Simulation summary

Formula, Space group, System, Method, Result, measured
VMgO2, C2/m, "Sr dopant on a Mg site (Sr(Mg)), 1 in 8", PBEsol, net magnetic moment of the simulation cell (spin only) 0.047 Bohr magnetons; max. atomic spin moment m_s 2.076 Bohr magnetons, -
Mg2PdO4, Cmmm, "S substituting for O (4-fold site), 12.5% S", DD-RSH-CAM, calculated widest DOS gap near the Fermi level E_F 3.316 eV; calculated HOMO-LUMO gap 3.316 eV, -
SnIn2TeO8, Cmmm, "(010) face, 10.5 Å film", HISS+SOC, valence band maximum below the vacuum level 9.2 eV, -
Al2O3, C2/c, "(010) surface, 11.5 Å film", optB86b-vdW, "calculated direct gap E_g,dir 3.607 eV", "bulk Al2O3 (α, R-3c): band gap 8.8 eV (300 K)"
TiWMo2Si8, P4/mmm, "Ag substituting for Mo, 1 in 8", r2SCAN, density of states within about 0.4 eV of the Fermi energy 0.239 states/eV per atom, -
CaTi2Ir2, I4/mmm, "(100) surface, 4.2 Å film", HSEsol+SOC, density of states within about 0.2 eV of the Fermi energy 0.480 states/eV per atom, -
Zr5Pb3Sb, P63/mcm, -, BEEF-vdW, density of states within about 0.4 eV of the Fermi energy 0.530 states/eV per atom, -
Ti2NbTeSe5, Cm, -, r2SCAN+rVV10, heat of formation -1.1 eV/atom, -
Cs2RuO2Cl4, I4/mmm, "(100) surface, 14.5 Å film", HSE06, γ_surf 0.1 J m⁻², -
cadmium metaniobate (CdNb2O6), Amm2, -, DD-RSH-CAM, calculated band gap E_g 6.8 eV, -
Mo4W5, I4/mmm, "(110) face, 13.3 Å film", HSE06, density of states within about 0.2 eV of the Fermi energy 0.491 states/eV per atom, -
AlGaBAs3, Imm2, -, r2SCAN, a-axis length 3.768 Å; b lattice parameter 3.784 Å; unit-cell parameter c 16.51 Å, -